Calculated properties

formula	space group	system	method	remark	surface energy σ [J/m²]
CoPdGe	P4/nmm, #129	(100) surface plane, 8.9-Å-thick slab	r²SCAN	doubtful: it includes the strain energy of another functional's geometry	1.5